Calculated properties

r2SCAN gives rhombohedral bismuth scandate in No. 161 a density of 7.271 g/cm³, a mean distance to the nearest neighbour of 2.094 Å, a lattice constant a of 5.756 Å, a lattice constant c of 14.42 Å and a mean distance from the Sc site to its 6 nearest neighbours of 2.124 Å.

PBEsol gives monoclinic ordered PbCdS1.5Te0.5 in No. 8 (uniaxial strain ε = +1.6% along [010]) a volume of 24.7 Å³ per atom.